According to r²SCAN+rVV10, K3GaSb2 in Ibam has an electrons per atom (filled shells, K 3p) of 6.0, a band centre from the valence band top (filled shells, K 3p) of -14.74 eV, an electrons per atom (filled shells, Ga 4s) of 1.2, a band centre from the valence band top (filled shells, Ga 4s) of -6.08 eV, an electrons per atom (filled shells, Ga 4p) of 2.1 and an electrons per atom (filled shells, Sb 5s) of 1.6.

According to r2SCAN, HfZrAs2Te2 in Imm2 has an electrons per atom (filled shells, As 4p) of 3.5, a band centre from the Fermi level (filled shells, As 4p) of -3.01 eV, an electrons per atom (filled shells, Te 5s) of 1.7, a band centre from the Fermi level (filled shells, Te 5s) of -11.22 eV, an electrons per atom (filled shells, Te 5p) of 4.3 and a band centre from the Fermi level (filled shells, Te 5p) of -2.80 eV.

According to r²SCAN+rVV10, C12H16N2O4Se in C2 has an electrons per atom (filled shells, C 2p) of 2.9, a band centre from the valence band top (filled shells, C 2p) of -4.11 eV, an electrons per atom (filled shells, H 1s) of 0.6, a band centre from the valence band top (filled shells, H 1s) of -5.73 eV, an electrons per atom (filled shells, O 2p) of 4.9 and a band centre from the valence band top (filled shells, O 2p) of -1.86 eV.

At the r²SCAN+rVV10 level, BaZn3Sb3 in R-3 shows an electrons per atom (filled shells, Ba 5p) of 6.0, a band centre from the Fermi level (filled shells, Ba 5p) of -13.61 eV, an electrons per atom (filled shells, Zn 3d) of 10, a band centre from the Fermi level (filled shells, Zn 3d) of -7.09 eV, an electrons per atom (filled shells, Sb 5s) of 1.8 and a band centre from the Fermi level (filled shells, Sb 5s) of -8.92 eV.

At the r²SCAN+rVV10 level, Cs5NbS4F2 in Amm2 shows an electrons per atom (filled shells, F 2p) of 5.9 and a band centre from the valence band top (filled shells, F 2p) of -2.35 eV.

At the r²SCAN+rVV10 level, C11H18Cl3N2NbO2 in P-1 shows an electrons per atom (filled shells, N 2p) of 3.1, a band centre from the valence band top (filled shells, N 2p) of -5.05 eV, an electrons per atom (filled shells, H 1s) of 0.6, a band centre from the valence band top (filled shells, H 1s) of -6.22 eV, an electrons per atom (filled shells, Nb 4d) of 3.2 and a band centre from the valence band top (filled shells, Nb 4d) of -3.97 eV.

According to r²SCAN+rVV10, Rb2TlTaS4 in I-4 has an electrons per atom (filled shells, S 3p) of 4.8 and a band centre from the valence band top (filled shells, S 3p) of -1.93 eV.

According to r2SCAN, Sr2Al2Si in C2/m has an electrons per atom (filled shells, Al 3p) of 2.7, a band centre from the Fermi level (filled shells, Al 3p) of -2.15 eV, an electrons per atom (filled shells, Si 3p) of 3.5 and a band centre from the Fermi level (filled shells, Si 3p) of -2.73 eV.